Simulation summary

DFT (r2SCAN) run on InGaZnO4 with an amorphous structure, O atom (bonded to 2 In and 1 Ga; 3.13 Å from the defect) at an O vacancy holding two H (charge 0; as two H on metals; the missing O was bonded to 1 In, 1 Ga and 1 Zn; nearest metals Ga at 1.8 Å, Zn at 2.2 Å, In at 2.3 Å, Zn at 2.8 Å and Ga at 3.6 Å) (remark: not checked against measurements; a learned potential made the glass; includes a lasting rearrangement of the glass; with the core hole its sign may differ) finished: O 1s binding energy shift in the initial-state approximation, relative to the O mean in the pristine film = 0.30 eV, O 1s binding energy shift without final-state effects, relative to the same atom in the absence of the defect = 0.04 eV